[DFT (PBEsol)] CdKSbCl₆(112̄0) surface in P312, No. 149, 10.3 Å film: electron affinity = 3.73 eV
[HSE06 hybrid DFT] CuYCaTe₃(010) surface in P2₁/m, No. 11, 8.4 Å film: electron affinity = 3.24 eV